{"compound": "Ta self-diffusion along the Σ5 (310)[001] symmetric tilt grain boundary in bcc Ta", "method": "r2SCAN", "remark": "this method missed its lab check", "V_Ta migration barrier along [001] [eV]": 1.19, "V_Ta migration barrier along [1-30] [eV]": 1.19, "Ta self-interstitial Em ∥ [001] [eV]": 0.84, "Ta self-interstitial Em ∥ [1-30] [eV]": 0.84}